DFT results

We ran HSE06 on Mg4ZnS5 (I4/m) and found that its frequency of the lowest Γ-point optical mode (negative values denote imaginary frequencies) is 47.69 1/cm.

When Ba₂MnTeO₆ (Fm3̄m) ((001) biaxial strain, ε = +1.5%) is calculated with MACE-MPA-0 (machine-learned potential) (remark: not the ground state), the frequency of the lowest Γ-point optical mode (negative values denote imaginary frequencies) is 87.85 1/cm.